Calculated properties

[ωB97X-D3(BJ)] bimolecular gas-phase abstraction step Cl + IrH(CO)₄ → Ir(CO)₄ + HCl: entropy of activation at 298 K and 1 bar (doublet pathway, from separated reactants) = -105.4 J/(mol K), change in zero-point energy on going from the free reactants to the doublet transition state = -6.1 kJ/mol
[ωB97X-D3(BJ)] the gas-phase ligand exchange MoH2Cp2 + TiCl4 → MoHCp2Cl + TiHCl3: ΔS‡(298 K, 1 bar) relative to separated reactants on the singlet surface = -173.9 J/(mol K), zero-point energy correction to the activation enthalpy from separated reactants (singlet pathway) = 3.2 kJ/mol
[ωB97X-D3(BJ)] the gas-phase silylation SnCl4 + Si2Cl6 → Sn(SiCl3)Cl3 + SiCl4: ΔS‡(298 K, 1 bar) relative to separated reactants on the singlet surface = -186.2 J/(mol K), zero-point energy correction to the activation enthalpy from separated reactants (singlet pathway) = 2.0 kJ/mol
[ωB97X-D3(BJ)] the gas-phase oxidative addition RhCl(PF3) + PH3 → RhH(PH2)Cl(PF3): entropy of activation at 298 K and 1 bar relative to the separated reactants on the triplet path = -138.9 J/(mol K), zero-point energy contribution to the activation enthalpy relative to the separated reactants on the triplet pathway = 0.1 kJ/mol